r2SCAN meta-GGA predicts that MnZnSrSe₃ in Cmcm has a nearest neighbours (Zn–Se) of 2.42 Å, a nearest neighbours (Mn–Se) of 2.77 Å and a nearest neighbours (Sr–Se) of 3.14 Å.
r2SCAN meta-GGA predicts that CrRuAs in Pnma has a nearest neighbours (Ru–As) of 2.39 Å and a nearest neighbours (Cr–As) of 2.64 Å.
r2SCAN meta-GGA predicts that GaAgAu₂ in P4/mmm has a nearest neighbours (Au–Ag) of 2.81 Å and a nearest neighbours (Au–Ga) of 2.81 Å.
r2SCAN meta-GGA predicts that Zn₂OsSc₃ in Cmmm has a nearest neighbours (Sc–Os) of 2.74 Å and a nearest neighbours (Sc–Zn) of 2.84 Å.